Computed values

## Pd2Al3 (P-3m1), free-standing 0.97 nm diameter [0001] nanowire, 24 atoms per repeat, as Al14Pd10, 300 K, current along the wire
PBEsol + non-self-consistent spin-orbit coupling on rescaled r2SCAN geometries results
remark: not checked against measurements
ballistic conductance G_b: 5.93 G₀
ballistic conductance per unit area: 0.625 ×10¹⁵ S/m²
ballistic conductance per area normalized to the bulk value: 1.39
σ/σ_bulk in the constant relaxation time approximation with τ = τ_bulk: 0.847

## PtAl2 (Fm-3m), free-standing 0.76 nm diameter [110] nanowire, 11 atoms per repeat, as Al7Pt4, 300 K, current along the wire
PBEsol + non-self-consistent spin-orbit coupling on rescaled r2SCAN geometries results
remark: not checked against measurements; run without spin, though it may be magnetic
G_ball (ΔE_F = -0.2 eV): 1.47 G₀
G_ball (ΔE_F = -0.1 eV): 2.01 G₀
G_ball (ΔE_F = +0.1 eV): 4.04 G₀
G_ball (ΔE_F = +0.2 eV): 2.77 G₀

## osmium monosilicide (OsSi) (Pm-3m, cubic), freestanding nanowire (growth direction [110], diameter 0.97 nm), periodic Os12Si12 cell of 24 atoms, current parallel to the wire, at 300 K
RPBE on rescaled r2SCAN geometries results
remark: not checked against measurements
ballistic conductance G_b: 6.96 G₀
ballistic conductance per unit area: 0.720 ×10¹⁵ S/m²
ballistic conductance per area normalized to the bulk value: 1.50
σ/σ_bulk in the constant relaxation time approximation with τ = τ_bulk: 0.705

## purple gold (AuAl2) (Fm-3m, cubic), freestanding nanowire (growth direction [110], diameter 0.47 nm), periodic Al3Au cell of 4 atoms, current parallel to the wire, at 300 K
PBEsol + non-self-consistent spin-orbit coupling on rescaled r2SCAN geometries results
remark: not checked against measurements; partly reconstructed from the ideal cut
G_ball (ΔE_F = -0.2 eV): 2.99 G₀
G_ball (ΔE_F = -0.1 eV): 2.67 G₀
G_ball (ΔE_F = +0.1 eV): 2.95 G₀
G_ball (ΔE_F = +0.2 eV): 2.30 G₀

## tantalum mononitride (TaN) (Fm-3m, cubic), freestanding nanowire (growth direction [100], diameter 0.99 nm), periodic Ta16N16 cell of 32 atoms, current parallel to the wire, at 300 K
r²SCAN results
remark: not checked against measurements; magnetic here, unlike the bulk, perhaps spuriously; functionals differ widely on its moments
G_ball (ΔE_F = -0.2 eV): 8.54 G₀
G_ball (ΔE_F = -0.1 eV): 8.94 G₀
G_ball (ΔE_F = +0.1 eV): 8.50 G₀
G_ball (ΔE_F = +0.2 eV): 8.06 G₀

## Os-Al compound Os2Al3 (I4/mmm, tetragonal), freestanding nanowire (growth direction [110], diameter 0.99 nm), periodic Al15Os10 cell of 25 atoms, current parallel to the wire, at 300 K
RPBE on rescaled r2SCAN geometries results
remark: not checked against measurements; partly reconstructed from the ideal cut; functionals differ widely on its moments
G_ball (ΔE_F = -0.2 eV): 4.22 G₀
G_ball (ΔE_F = -0.1 eV): 4.33 G₀
G_ball (ΔE_F = +0.1 eV): 3.22 G₀
G_ball (ΔE_F = +0.2 eV): 3.78 G₀

## Al-Ir compound Al3Ir (P63/mmc, hexagonal), freestanding nanowire (growth direction [2-1-10], diameter 0.6 nm), periodic Al6Ir2 cell of 8 atoms, current parallel to the wire, at 300 K
PBEsol + non-self-consistent spin-orbit coupling on rescaled r2SCAN geometries results
remark: not checked against measurements
G_ball (ΔE_F = -0.2 eV): 2.79 G₀
G_ball (ΔE_F = -0.1 eV): 2.99 G₀
G_ball (ΔE_F = +0.1 eV): 2.95 G₀
G_ball (ΔE_F = +0.2 eV): 2.63 G₀

## Al3Ti (I4/mmm), free-standing 1.06 nm diameter [001] nanowire, D022 structure, 48 atoms per repeat, as Al36Ti12, 300 K, current along the wire
r²SCAN results
remark: not checked against measurements; partly reconstructed from the ideal cut; magnetic here, unlike the bulk, perhaps spuriously; functionals differ widely on its moments; another spin state competes
G_ball (ΔE_F = -0.2 eV): 4.00 G₀
G_ball (ΔE_F = -0.1 eV): 3.98 G₀
G_ball (ΔE_F = +0.1 eV): 1.78 G₀
G_ball (ΔE_F = +0.2 eV): 2.82 G₀